Crystal, Method, Remark, Result
SiO₂ covered by Os₃Pt, DFT-r2SCAN, a learned potential made the glass, effective work function 4.744 eV; work function of the parted electrode 5.037 eV; unrelaxed work of separation 0.553 J/m²
HfSiO₄ covered by Ti₃Hf, DFT-r2SCAN, a learned potential made the glass; this method failed a lab check: effective work function on HfO₂, effective work function 3.902 eV
largely disordered Au3Cr on amorphous ZrO2 with 2 O/nm² between them, DFT-r2SCAN, a learned potential made the glass; this method failed its lab check, effective work function 4.874 eV
Ir3Sc on amorphous HfO2, DFT-r2SCAN, a learned potential made the glass; this method failed a lab check: effective work function on HfO₂, effective work function 4.144 eV
"Al₂O₃ covered by largely disordered Ca₃Nb, with 4.5 interfacial O atoms per nm²", DFT-r2SCAN, a learned potential made the glass; this method failed its lab check, effective work function 3.268 eV
Al₂O₃ covered by largely disordered CuSr, DFT-r2SCAN, a learned potential made the glass; this method failed its lab check, effective work function 3.303 eV
"HfSiO₄ covered by crystalline W₃AlN₄, with 4.5 interfacial O atoms per nm²", DFT-r2SCAN, a learned potential made the glass; this method failed its lab check, effective work function 4.585 eV
ZrO₂ covered by Ni, DFT-r2SCAN, a learned potential made the glass; this method failed a lab check: effective work function on HfO₂, effective work function 4.300 eV
HfO₂ covered by Ti₃Co, DFT-r2SCAN, a learned potential made the glass; this method failed a lab check: effective work function on HfO₂, effective work function 3.535 eV
crystalline VWN2 on amorphous HfO2 with 2 O/nm² between them, DFT-r2SCAN, a learned potential made the glass; this method failed its lab check, effective work function 4.400 eV
HfO₂ covered by W₃Sc, DFT-r2SCAN, a learned potential made the glass; this method failed a lab check: effective work function on HfO₂, effective work function 3.564 eV
crystalline Nb3AlN4 on amorphous Al2O3, DFT-r2SCAN, a learned potential made the glass; this method failed its lab check, effective work function 4.135 eV
"HfO₂ covered by crystalline MoAlN₂, with 7 interfacial O atoms per nm²", DFT-r2SCAN, a learned potential made the glass; this method failed its lab check, effective work function 4.003 eV
crystalline Ti3TaN4 on amorphous HfSiO4 with 4.5 O/nm² between them, DFT-r2SCAN, a learned potential made the glass; this method failed its lab check, effective work function 5.584 eV
"HfSiO₄ covered by crystalline AlV, with 2 interfacial O atoms per nm²", DFT-r2SCAN, a learned potential made the glass; this method failed its lab check, effective work function 4.218 eV
crystalline TiAlN2 on amorphous ZrO2 with 4.5 O/nm² between them, DFT-r2SCAN, a learned potential made the glass; this method failed its lab check, effective work function 4.586 eV
"HfSiO₄ covered by crystalline Mo, with 2 interfacial O atoms per nm²", DFT-r2SCAN, a learned potential made the glass; this method failed its lab check, effective work function 4.283 eV
HfSiO₄ covered by Ga₃Si, DFT-r2SCAN, a learned potential made the glass; this method failed a lab check: effective work function on HfO₂, effective work function 4.197 eV
"HfO₂ covered by largely disordered Al₃Zr, with 7 interfacial O atoms per nm²", DFT-r2SCAN, a learned potential made the glass; this method failed its lab check, effective work function 3.413 eV
"ZrO₂ covered by largely disordered AlCd, with 2 interfacial O atoms per nm²", DFT-r2SCAN, a learned potential made the glass; this method failed its lab check, effective work function 3.613 eV
"HfO₂ covered by largely disordered Be₃Ir, with 7 interfacial O atoms per nm²", DFT-r2SCAN, a learned potential made the glass; this method failed its lab check, effective work function 3.659 eV
crystalline Al on amorphous HfO2 with 2 O/nm² between them, DFT-r2SCAN, a learned potential made the glass; this method failed its lab check, effective work function 3.653 eV
Al₂O₃ covered by crystalline Ag₃Ti, DFT-r2SCAN, a learned potential made the glass; this method failed its lab check, effective work function 4.128 eV
HfO₂ covered by ReZn, DFT-r2SCAN, a learned potential made the glass; this method failed a lab check: effective work function on HfO₂, effective work function 3.785 eV